We ran r2SCAN meta-GGA on ordered CsCuCdSe1.5S0.5 (Cm) and found that its average volume per atom is 29.4 Å³/atom.
When C2H6Cd (P2_1/c) (+4.5% shear strain between [010] and [100]) is calculated with r²SCAN+D3(BJ), the effective mass of electrons is 0.98 mₑ.
We ran DFT (PBEsol) on CrNi6Sb (P4/mmm) (-0.8% uniaxial strain along [110]) and found that its average volume per atom is 11.5 Å³/atom.
We ran SOGGA on ZrSeTe (C2/m) (-1.6% uniaxial strain along [010]) and found that its average DOS within approximately ±0.2 eV of the Fermi level is 0.184 states/eV per atom.
When CrIr3 (Pm-3m) is calculated with LAK, the formation energy per atom is -0.25 eV atom⁻¹.
When Ga2Te3 (Imm2) is calculated with r2SCAN meta-GGA, the average volume per atom is 32.2 Å³/atom.
When MoNbS4 (Pmmn) (on the lattice of MoReS4) is calculated with rVV10, the incompressibility is 64 GPa.
We ran DFT (PBEsol) on Au3AgIn3Sb2 (C222_1) and found that its average DOS within approximately ±0.4 eV of the Fermi level is 0.348 states/eV per atom.
When ordered Zn0.6Hg0.4S0.8Te0.2 (Imm2) (+1.6% biaxial strain in the (001) plane) is calculated with mBEEF, the calculated band gap is 0.35 eV.
We ran r2SCAN meta-GGA on W2CoPt (Pmmm) and found that its D_calc is 17.96 g/cm^3, its avg. NN distance r_NN is 2.621 Å, its unit-cell parameter a is 2.712 Å, its b is 3.868 Å, its unit-cell parameter c is 5.478 Å and its average distance from the Co site to its 12 nearest neighbors is 2.697 Å.
We ran DFT (PBEsol) on Mn3SnN (Cmcm) and found that its incompressibility is 155 GPa.
We ran DFT (PBEsol) on NaLiGeTeO6 (R3) and found that its formation energy per atom is -1.67 eV atom⁻¹.